First-principles data

gaseous AuBr⁺, doublet, cation of: gold monobromide | ωB97X-D3(BJ) | Au–Br separation: 2.368 Å